- Lu3Pt4 [R-3, rhombohedral]: r2SCAN+rVV10 bulk elastic modulus 141 GPa
- Al4GeC4 [P6_3mc, hexagonal]: HSE06 hybrid DFT atomic volume 12 Å^3/atom
- In2V2O7 [Pnma, orthorhombic]: r2SCAN+U highest magnetic moment on any atom 0.81 Bohr magnetons, magnetisation μ_0M 0.19 T, ferromagnetic stabilization energy relative to the lowest competing magnetic order 3.3 meV per magnetic atom
- LuPtAs [P6_3/mmc, hexagonal], (10-14) face: RPBE adsorption energy of intact N2 (RPBE) -0.19 eV
- Rb4RuO4 [C2/m, monoclinic]: r2SCAN meta-GGA (remark: the magnetic order is undecided) highest magnetic moment on any atom 1.00 Bohr magnetons, magnetisation μ_0M 0.00 T, ferromagnetic stabilization energy relative to the lowest competing magnetic order -1 meV per magnetic atom
- HoIn15Sb16 [Cm, monoclinic]: HSE06 hybrid DFT (remark: 4f levels left out) calculated VBM–CBM gap 0.6 eV
- La5Ge3 [P6_3/mcm, hexagonal]: r2SCAN meta-GGA (remark: the magnetic order is undecided) highest magnetic moment on any atom 0.14 Bohr magnetons, magnetisation μ_0M 0.06 T
- Cs2(NO2)(NO3) [Ima2, orthorhombic]: r2SCAN+rVV10 atomic volume 18 Å^3/atom
- PtO2 [Pa-3]: r2SCAN meta-GGA calculated smallest direct gap 0.49 eV
- La4N3F [R-3m, rhombohedral], (0001) face: r2SCAN meta-GGA (remark: on the La side of (0001), nearest to La) r2SCAN E_act for surface dissociation of H2 (gas-phase initial state) 0.117 eV, r2SCAN TS energy for H2 dissociation relative to the gas-phase molecule and clean surface 0.12 eV
- Y3MgO [Pm-3m]: r2SCAN meta-GGA formation energy from the elements -1.3 eV/atom
- Sr16Co7CrNb8O48 [C2/m, monoclinic]: r2SCAN+U formation energy from the elements -2.8 eV/atom
- RbFe2P2 [I4/mmm, tetragonal]: r2SCAN meta-GGA calculated VBM–CBM gap 0.1 eV
- Ta3O6N [Cm, monoclinic]: r2SCAN+rVV10 magnetization M 0.0 μ_B/atom
- Na3Mg2In3 [P-62m, hexagonal]: r2SCAN+rVV10 density 3.79 g/cm^3, ΔE vs. competing phases 37 meV atom⁻¹, cohesion energy 2.02 eV/atom, total density of states (TDOS) at E_F 0.38 per eV per atom
- Ti11Co4Ga9 [Cmmm, orthorhombic]: r2SCAN meta-GGA (remark: the magnetic order is undecided) magnetization M 0.1 μ_B/atom